Calculated properties

We ran r2SCAN-L on Al3GaP3Sb (Cm, monoclinic) and found that its atomic volume is 22.4 Å3/atom.

We ran HSE on Al2Fe7 (P-3m1, trigonal) (+1.2% equibiaxial strain in (0001)) and found that its atomic volume is 13.0 Å3/atom.

When Ga4Sn2TeS (I-4) is calculated with HSE, the atomic volume is 27.6 Å3/atom.

When TlIrRuHf (F-43m, cubic) is calculated with GGA-PBEsol, the atomic volume is 16.8 Å3/atom.